First-principles data

Calculations on FeCo3N (space group Pm-3m) (-1.2% uniaxial strain along [110]) with rMGGAC yield a density of states within about 0.2 eV of the Fermi level of 0.560 states/eV per atom, a spin polarisation near the Fermi level of -80.88 % and a largest spin moment on one atom of 3.282 μB.
Calculations on FrHgCu2S2 (space group No. 12) (with the lattice vectors of FrAuCu2S2) with BEEF-vdW yield a density of states within about 0.2 eV of the Fermi level of 0.577 states/eV per atom.
Calculations on LuCoC2 (space group No. 129) with PBEsol yield a density of states within about 0.2 eV of the Fermi level of 0.199 states/eV per atom, a shear modulus (Hill average) of 113.4 GPa, a Young's modulus (Hill average) of 288.4 GPa, an elastic constant C11 of 344.9 GPa, an elastic constant C12 of 149.3 GPa and an elastic constant C13 of 122.4 GPa.
With rev-vdW-DF2, we obtain for CaAl2Sb (space group No. 123) a density of states within about 0.2 eV of the Fermi level of 0.475 states/eV per atom.
With HSE06, we obtain for BaSrScHfO6 (space group F-43m) a density of states within about 0.2 eV of the Fermi level of 0.479 states/eV per atom, a shear modulus (Hill average) of 81.51 GPa, a Young's modulus (Hill average) of 206.4 GPa, an elastic constant C11 of 285.8 GPa, an elastic constant C12 of 77.99 GPa and an elastic constant C44 of 69.25 GPa.
Calculations on VMoPd8 (space group P4/m) with PBEsol yield a density of states within about 0.2 eV of the Fermi level of 0.911 states/eV per atom, a shear modulus (Hill average) of 86.98 GPa, a Young's modulus (Hill average) of 231.1 GPa, an elastic constant C11 of 323.5 GPa, an elastic constant C12 of 153.4 GPa and an elastic constant C13 of 191.9 GPa.
With mBEEF, we obtain for Am2O2BrCl (space group P4mm) (+3% biaxial strain in the (100) plane) (remark: doubtful) a density of states within about 0.2 eV of the Fermi level of 1.485 states/eV per atom and a spin polarisation near the Fermi level of 100 %.
Calculations on ZrTiIr (space group No. 74) (biaxial ε∥ = -0.5%, (001) plane) with PBEsol yield a density of states within about 0.2 eV of the Fermi level of 0.804 states/eV per atom, an energy relative to the unstrained cell of 0.773 meV/atom and a mean in-plane stress, positive in tension of -1.319 GPa.
Calculations on Co3CuNi4 (space group No. 8) with r2SCAN yield a density of states within about 0.2 eV of the Fermi level of 0.909 states/eV per atom, a spin polarisation near the Fermi level of -69.64 % and a largest spin moment on one atom of 1.974 μB.
With r2SCAN, we obtain for LiCoN (space group Pmn21) (+4.5% biaxial strain in the (010) plane, other dimensions held) a density of states within about 0.2 eV of the Fermi level of 0.581 states/eV per atom, an energy relative to the unstrained cell of 27.90 meV/atom and a mean in-plane stress, positive in tension of 9.941 GPa.
Calculations on Fe7Ge (space group No. 225) (with the lattice vectors of Ni7Ge) with PBEsol yield a density of states within about 0.2 eV of the Fermi level of 1.450 states/eV per atom, a spin polarisation near the Fermi level of 7.51 % and a largest spin moment on one atom of 1.997 μB.
Calculations on Ru2Si (space group No. 194) with WC yield a density of states within about 0.2 eV of the Fermi level of 1.336 states/eV per atom.
With PBEsol, we obtain for LaCuAuSn2 (space group No. 119) (with the lattice vectors of LaCuAuGe2) a density of states within about 0.2 eV of the Fermi level of 0.264 states/eV per atom.
Calculations on Pb2C (space group No. 225) with HSE06 yield a density of states within about 0.2 eV of the Fermi level of 0.112 states/eV per atom.
Calculations on Ta5Nb4 (space group No. 139) (+3% [001] uniaxial strain) with r2SCAN yield a density of states within about 0.2 eV of the Fermi level of 1.362 states/eV per atom, an energy relative to the unstrained cell of 7.901 meV/atom and a uniaxial stress, positive in tension of 4.702 GPa.
Calculations on Mn2RhN (space group No. 187) with BLYP yield a density of states within about 0.2 eV of the Fermi level of 1.197 states/eV per atom and a mean Fermi velocity of 2.651 10⁵ m/s.
Calculations on TiS2 (space group No. 166) (at p = 4 GPa) with r2SCAN yield a density of states within about 0.2 eV of the Fermi level of 0.119 states/eV per atom.
Calculations on gamma-TiAl ([110], [001] shear strain component = +1.5%) with HSE06 yield a density of states within about 0.2 eV of the Fermi level of 0.553 states/eV per atom, a mean Fermi velocity of 5.434 10⁵ m/s, an energy relative to the unstrained cell of 1.447 meV/atom and a shear stress of 1.925 GPa.
With rVV10, we obtain for Mg3Y4Ag (space group No. 123) (biaxial ε∥ = -1.5%, (110) plane) a density of states within about 0.2 eV of the Fermi level of 1.114 states/eV per atom.
Calculations on Fe4CoAl5 (space group No. 123) with PBEsol+SOC yield a density of states within about 0.2 eV of the Fermi level of 0.920 states/eV per atom, a largest spin moment on one atom of 0.712 μB and a largest orbital moment on one atom, in size of 0.043 μB.
With PBEsol, we obtain for TaVSi2As2 (space group P4mm) (+3.6% biaxial strain in the (110) plane, other dimensions held) a density of states within about 0.2 eV of the Fermi level of 0.280 states/eV per atom, an energy relative to the unstrained cell of 46.40 meV/atom and a mean in-plane stress, positive in tension of 12.58 GPa.
With vdW-DF-cx, we obtain for Bi3S4 (space group No. 166) (biaxial ε∥ = -1.6%, (0001) plane) a density of states within about 0.2 eV of the Fermi level of 0.338 states/eV per atom.
With PBEsol, we obtain for NpCuNO (space group P4/nmm) a density of states within about 0.2 eV of the Fermi level of 1.481 states/eV per atom, a spin polarisation near the Fermi level of 99.43 % and a largest spin moment on one atom of 3.157 μB.
Calculations on Zn2AuAl (space group No. 123) with LDA (remark: doubtful) yield a density of states within about 0.2 eV of the Fermi level of 0.278 states/eV per atom and a mean Fermi velocity of 11.04 10⁵ m/s.
With r2SCAN-L, we obtain for NbMo2Ni (space group No. 166) a density of states within about 0.2 eV of the Fermi level of 0.989 states/eV per atom and a mean Fermi velocity of 3.942 10⁵ m/s.
Calculations on Ni3O4 (space group No. 65) (biaxial ε∥ = +1.5%, (001) plane) with PBEsol yield a density of states within about 0.2 eV of the Fermi level of 0.681 states/eV per atom, an energy relative to the unstrained cell of 2.680 meV/atom and a mean in-plane stress, positive in tension of 3.411 GPa.
Calculations on InTa3Bi5 (space group No. 191) (biaxial ε∥ = -1%, (10-10) plane) with MGGAC yield a density of states within about 0.2 eV of the Fermi level of 0.522 states/eV per atom.
Calculations on Ta2SnS4Se2 (space group No. 156) (biaxial ε∥ = +2.4%, (0001) plane) with LDA (VWN) yield a density of states within about 0.2 eV of the Fermi level of 0.736 states/eV per atom.
Calculations on Sr2Cu2GaGe3 (space group No. 38) with optB88-vdW yield a density of states within about 0.2 eV of the Fermi level of 0.456 states/eV per atom.
Calculations on InAl4N2As3 (space group I-4m2) with r2SCAN yield a density of states within about 0.2 eV of the Fermi level of 0.098 states/eV per atom, a shear modulus (Hill average) of 45.84 GPa, a Young's modulus (Hill average) of 119.3 GPa, an elastic constant C11 of 169.0 GPa, an elastic constant C12 of 69.48 GPa and an elastic constant C13 of 78.90 GPa.
With PBEsol, we obtain for NbGe (space group No. 71) a density of states within about 0.2 eV of the Fermi level of 0.313 states/eV per atom and a mean Fermi velocity of 3.147 10⁵ m/s.
Calculations on TaFe2B4 (space group Immm) with PBEsol yield a density of states within about 0.2 eV of the Fermi level of 0.577 states/eV per atom, a spin polarisation near the Fermi level of -56.44 % and a largest spin moment on one atom of 0.937 μB.